DFT results

When the etch step (*O)3Si(OH) + HF(g) + H2O(g) → (*O)2SiF(OH) + *OH + H2O(g) (HF breaking the Si-O back bond, with H2O as the proton's relay) on hydroxylated α-cristobalite SiO2(101) with 4.9 single silanols per nm² (1.63 nm² cell) is calculated with transition-state theory on HSE06-D3(BJ)//r2SCAN+rVV10 (remark: r2SCAN+rVV10 missed its lab check on barriers; the products lie above the transition state), the log10 of the surface reaction rate constant in s⁻¹ at 25 °C, from the adsorbed state is -9.1, the log10 of the surface reaction rate constant in s⁻¹ at 250 °C, from the adsorbed state is -0.3 and the log10 of the surface reaction rate constant in s⁻¹ at 600 °C, from the adsorbed state is 4.3.
We ran transition-state theory on ωB97M-V//r2SCAN+rVV10 on the reaction H2O(g) → OH* + H* (dissociative adsorption; OH goes to the Si atom and H to the Ge atom) at the two atoms of one dimer (bare Si and bare Ge) on Si(001)-(2×1):H surface, apart from the reacting sites (2.36 nm² cell) (remark: r2SCAN+rVV10 missed its lab check on barriers) and found that its log10 of the surface reaction rate constant in s⁻¹, starting from the adsorbed state, at 1000 °C is 10.9.
We ran transition-state theory on r2SCAN+rVV10 on the reaction F* + H* → HF(g) (recombinative desorption) at an atom of a step's edge and the lower terrace's nearest (C-F and Si-H) on H-covered 4H-SiC(0001) with bilayer steps, apart from the reacting sites (2.62 nm² cell) (remark: this method missed its lab check on barriers) and found that its log10 of the rate coefficient for crossing the barrier, in s⁻¹, at 1100 °C is 5.1, its log10 of the rate coefficient for crossing the barrier, in s⁻¹, at 1350 °C is 6.5 and its log10 of the rate coefficient for crossing the barrier, in s⁻¹, at 1600 °C is 7.6.
When the reaction Si2H6(g) → Si2H5* + H* (dissociative adsorption) at neighbouring atoms of two dimers in one row (bare Si and bare Si) on clean Si(001)-2×1 (2.36 nm² cell) is calculated with transition-state theory on r2SCAN+rVV10 (remark: this method missed its lab check on barriers), the log10 of the surface reaction rate constant in s⁻¹, starting from the adsorbed state, at 800 °C is 11.0 and the log10 of the surface reaction rate constant in s⁻¹, starting from the adsorbed state, at 1000 °C is 11.1.
We ran transition-state theory on rev-vdW-DF2//r2SCAN+rVV10 on the reaction Al (adatom) + As (top layer) → Al (top layer) + As (adatom) (an adatom's exchange into the top layer) on clean Si(001)-2x1, As top layer (2.36 nm² cell) (remark: not checked against measurements; a lower path may exist) and found that its log10 of the rate coefficient for crossing the barrier, in s⁻¹, at 400 °C is 2.4, its log10 of the rate coefficient for crossing the barrier, in s⁻¹, at 600 °C is 4.7, its log10 of the rate coefficient for crossing the barrier, in s⁻¹, at 800 °C is 6.1 and its log10 of the rate coefficient for crossing the barrier, in s⁻¹, at 1000 °C is 7.1.